Computed values

Crystal	System	Functional	Remark	Result
decomposition of adsorbed Mo(C6H6)2 to adsorbed Mo(C6H6) and adsorbed C6H6 on Mo(110) with 11.4 preadsorbed H atoms per nm²	in-plane cell area 1.75 nm²	r2SCAN+rVV10//rev-vdW-DF2	the same calculation in rev-vdW-DF2 missed its lab check on clean surfaces' barriers; DFT didn't follow the whole path	activation barrier from the adsorbed reactant 1.14 eV
acac ligand loss from Al(acac)* to give Al* + acac* on Ru(10-15)	acac: acetylacetonate	r2SCAN+rVV10//rev-vdW-DF2	the same calculation in rev-vdW-DF2 missed its lab check; the barrier may be too low, as DFT didn't follow the whole path	activation barrier from the adsorbed reactant 1.20 eV
the reaction C2H6* → C2H5* + H* on Ir(211)	-	rev-vdW-DF2	this method missed its lab check	activation barrier from the adsorbed reactant 0.23 eV; energy of the transition state relative to the gas-phase reactant -0.15 eV